Computed values

At the LC-ωPBE-D3(BJ)/SMD//B3LYP-D4 level, Si–O bond cleavage by aqueous H$_{2}$F$_{3}$⁻ at Si(OH)$_{2}$-O in the Si(OH)$_{2}$O(SiH$_{2}$O)$_{2}$ ring (a cluster model of strained SiO$_{2}$) (plus 3 explicit H2O, etchant conc. 1 M, proceeding associatively) (remark: this method missed its lab check; the change with temperature is unreliable) shows a base-10 logarithm of the per-bond Eyring rate in s⁻¹ at 80 °C and an etchant concentration of 1 mol L⁻¹ of 2.8. At the PBE0-D3(BJ)/SMD//B3LYP-D4 level, the aqueous reaction of water with the SiO$_{2}$ model cluster Si(OH)$_{2}$F-OSiH$_{3}$ that breaks the Si–O bond (+2 explicit H2O, pure H2O, associative) (remark: this method missed its lab check) shows a ΔG‡ at 25 °C (maximum rise in G from the reactants or any prior minimum) of 58.3 kJ mol⁻¹ and a log10 of the pseudo-first-order Eyring rate constant per bond in s⁻¹ at 25 °C in pure water of 2.6. At the optB86b-vdW on r²SCAN geometries level, Pd replacing Al (PdAl) in AlTi$_{2}$C (P6$_{3}$/mmc) (remark: not checked against measurements) shows a Pd impurity formation energy, referenced to bulk Pd and bulk Al of 0.50 eV. According to r²SCAN ΔSCF, Ga replacing In next to Mo replacing In (GaIn–MoIn) in bixbyite indium oxide (Ia$\bar{3}$) (charge +3, on the In site with 6 O at 2.13 to 2.23 Å, atom: Mo with 6 O at 1.81 to 2.17 Å, part of the defect) (remark: such values missed their lab check, which had only other elements; less sure, as charge may have moved towards the hole) has a Mo 3d core-level binding energy shift relative to substitutional Mo on the In site in charge state +3 of -0.09 eV and a Mo 3d XPS shift due to final-state effects (referenced to molybdenum substituting for indium in the +3 charge state) of 0.04 eV. At the r²SCAN+rVV10 level, the etch step *ZrF3 + HF(g) → *ZrF3-F + H (on 1 F) (HF splitting its H-F bond; once the site has reacted with 3 HF) on bare monoclinic ZrO2(001) (1.07 nm² cell) (remark: the surface is metastable, as it has a lower form; so low a frequency is only rough) shows a lower bound on the imaginary frequency of the transition state of 99 1/cm. At the PBEsol level, iridium atoms randomly occupying copper lattice sites in copper (Fm$\bar{3}$m) (defect-to-lattice-site ratio 2.9:100) shows a density ρ of 9.79 g/cm³ and a volume change relative to the perfect crystal with the same number of lattice sites (uncertainty at least 0.5 percentage points) of 1.3 %. At the r²SCAN on r²SCAN+rVV10 geometries level, a C atom (bonded to O, and to 2 N of the surface) of intact adsorbed CO on bare β-Si3N4(10-10) (coverage 0.76 per nm²) (remark: a bond of the surface opens; less sure, as electrons probably drifted into a level that the hole pulls down) shows a final-state Bader charge of C, including the core-hole charge of 0.54 e and an adsorbate's uptake of Bader electrons in response to core ionisation (overstates the charge transfer) of 1.51. According to G0W0@ωB97X-D3(BJ)//ωB97X-D3(BJ), gaseous Ta(SiMe3)Cl4 (name: tetrachloro(trimethylsilyl)tantalum) (remark: not checked against measurements) has a BE of occupied level 19 (levels counted from the highest, degeneracies grouped) of 23.1 eV, a BE of occupied level 20 (levels counted from the highest, degeneracies grouped) of 24.6 eV and a BE of occupied level 21 (levels counted from the highest, degeneracies grouped) of 25.3 eV. At the HSE06 level, Al replacing Sn next to Ga replacing Sn (AlSn–GaSn) in rutile tin dioxide (charge -1, spin 1/2, about Cs symmetry, nucleus: Sn with 6 O at 2.06 to 2.10 Å, 3.69 Å from the atom with the most spin) (remark: the isotropic part lacks core polarization) shows an A(¹¹⁹Sn) principal value (smallest in magnitude) of 14.1 MHz, a ¹¹⁹Sn hyperfine A-tensor eigenvalue with the second-largest absolute value of 15.2 MHz and an A(¹¹⁹Sn) principal value (largest in magnitude) of 15.6 MHz. According to RPBE on r²SCAN geometries, Hf diffusing by the vacancy mechanism in AlOs (Pm$\bar{3}$m) (initial Hf substitution on the Os sublattice with an Os vacancy, most stable pair places Hf on an Al site, chemical-potential bounds set by the pure elements or zero vacancy formation energy, no other compounds considered) (remark: the same calculation in r2SCAN missed its lab check; an upper bound; diffusion in real samples may be far faster) has a Q with thermal equilibrium vacancies (Os-rich limit) of 3.95 eV and a Q with thermal equilibrium vacancies (Al-rich limit) of 3.22 eV. At the RPBE level, migration of S along a Σ3 [1$\bar{1}$0](111) symmetric tilt grain boundary in fcc-Ir (remark: the same calculation in r2SCAN missed its lab check) shows an energy barrier for migration along [1$\bar{1}$0] of the pair formed by S on an Ir site and an Ir vacancy of 2.11 eV and an energy barrier for migration along [11$\bar{2}$] of the pair formed by S on an Ir site and an Ir vacancy of 2.11 eV. At the PBE0-D3(BJ) on r²SCAN+rVV10 geometries level, the reaction Ca-O + NH3 → Ca-NH2 + H-O of one molecule with one Ca-O bond in CaMgSi$_{2}$O$_{6}$ with an amorphous structure (typical Ca–O bond of 2.36 Å, with 6 O around the attacked Ca and 1 Si, 1 Mg and 1 Ca on the leaving O, at angles of 104° and 129° to the bond) (remark: a learned potential made the glass; the attacked bond doesn't fully break) shows a calculated gamma-point energy gap of the simulation cell at the TS geometry of 5.60 eV and a calculated Γ–Γ gap of the periodic cell in the product configuration of 5.43 eV.